First-principles data

- MgCa$_{4}$Te$_{5}$ (No. 166): HSE06 theoretical band gap 2.3 eV
- C$_{16}$H$_{4}$Cl$_{4}$P$_{4}$ (No. 2), pressure: 1.5 GPa: HSE06+D3(BJ) theoretical band gap 0.0 eV
- Ti$_{2}$Sr$_{2}$O$_{5}$ (No. 47), using the Ba$_{2}$Ti$_{2}$O$_{5}$ cell parameters: PBEsol theoretical band gap 0.0 eV
- barium hexafluorostannate (Fm3̄m): B3LYP theoretical band gap 8.3 eV
- Bi (elemental bismuth) (No. 139): HSE12s theoretical band gap 0.0 eV; vs observed: Bi (phase not stated): band gap 0.8 eV (monolayer, planar honeycomb bonded to SiC(0001), topologically nontrivial gap)
- Cs$_{2}$H$_{4}$AsPO$_{8}$ (No. 5): PBEsol theoretical band gap 4.4 eV
- AgNiRhIr (No. 35): HSE12s theoretical band gap 0.0 eV
- SrBa$_{2}$S$_{3}$ (No. 164): PBEsol theoretical band gap 2.1 eV
- MoW$_{3}$O$_{12}$ (No. 107), (110) biaxial strain, ε$_{∥}$ = +2%, ε$_{⊥}$ = 0: GW (G0W0@r2SCAN) theoretical band gap 1.1 eV
- MoSn2SSe5 (P3m1): HSE06 theoretical band gap 0.0 eV
- AuScSr$_{2}$O$_{6}$ (No. 225): SCAN theoretical band gap 2.1 eV
- InAgSr (No. 189): HSE06 theoretical band gap 0.0 eV
- BiNS$_{2}$F$_{6}$ (No. 65): PBEsol+D3 theoretical band gap 2.2 eV
- CTe$_{2}$ (carbon ditelluride) (No. 62): DD-PBE0+SOC theoretical band gap 1.3 eV
- AlGa$_{5}$N$_{3}$As$_{3}$ (No. 156), biaxially strained by -1.2% in the (0001) plane: HSE06 theoretical band gap 0.0 eV
- Pd$_{4}$W$_{3}$V$_{5}$ (No. 107), I4mm chemical order, 50% hetero-pairs: HSE06 theoretical band gap 0.0 eV
- Bi$_{6}$Sn$_{3}$Ce$_{2}$La (No. 12), [010] axis strained uniaxially by +3%: r2SCAN+D3(BJ) theoretical band gap 0.0 eV
- HgNa$_{2}$GeS$_{4}$ (No. 121): PBEsol theoretical band gap 1.1 eV
- SnVO$_{4}$ (No. 109), ferromagnetic alignment: optPBE-vdW theoretical band gap 0.0 eV
- Hf$_{4}$O$_{4}$TeS$_{3}$ (No. 107): HSE06+D3(BJ) theoretical band gap 2.1 eV
- CdSiP$_{2}$ (cadmium silicon diphosphide) (No. 122): evGW0@PBEsol theoretical band gap 1.9 eV; vs observed: band gap 2.21 eV (chalcopyrite, 300 K, pseudodirect, undoped)
- HgIrSe$_{4}$ (No. 10): HSE06 theoretical band gap 0.0 eV
- Sr$_{2}$Ba$_{2}$Se$_{3}$Te (No. 139), pressure: 6 GPa: TM theoretical band gap 1.6 eV
- GaCoMoC (No. 164): r2SCAN+rVV10 theoretical band gap 0.0 eV
- TiMg$_{2}$SiN$_{4}$ (No. 26): GLLB-SC theoretical band gap 4.0 eV
- Zn7S2Te5 (R3m): LDA theoretical band gap 0.4 eV
- KSbF$_{6}$ (potassium antimony hexafluoride) (No. 225), [001] axis strained uniaxially by +1.5%: GW (G0W0@PBE) theoretical band gap 10.4 eV
- InCa$_{2}$ (No. 63), pressure: 3 GPa: PBEsol theoretical band gap 0.0 eV
- HgCd$_{3}$SeS$_{3}$ (No. 46): HSE03 theoretical band gap 1.2 eV
- Ti$_{4}$Bi$_{2}$NaKO$_{12}$ (No. 38): LAK theoretical band gap 3.2 eV
- SnHfSe$_{2}$Te$_{2}$ (No. 156), pressure: 1.5 GPa: LDA theoretical band gap 0.0 eV
- Y2O (P-3m1), on the lattice of Sc2O: r2SCAN+rVV10 theoretical band gap 0.0 eV